Calculated properties

* amorphous InGaZnO4 (cooled at 270 K/ps), Ga atom (bonded to 4 O; 2.91 Å from the defect) at interstitial H (charge +1; as a hydroxyl; nearest metals Ga at 2.4 Å, Ga at 2.6 Å, In at 2.7 Å, In at 2.8 Å and Ga at 2.9 Å): DFT (r2SCAN) (remark: not checked against measurements; a learned potential made the glass; without the cell's charged background, about 0.2 eV higher per unit of positive charge; with the core hole its sign may differ) ΔEB(Ga 1s, initial state) with respect to the pristine-film Ga average 0.68 eV, initial-state Ga 1s core-level shift (CLS) from the same atom's binding energy in the pristine structure 0.08 eV